Simulation summary

HfN (hafnium nitride) in Fm-3m, cubic, migration of the C interstitial, at rest C takes a site of N and pushes that atom out, at the highest saddle for diffusion in three dimensions, C next to 4 N and 4 Hf by DFT-r2SCAN (remark: rough, from a coarse k-mesh) -> trace of the relaxation volume tensor 12.9 Å^3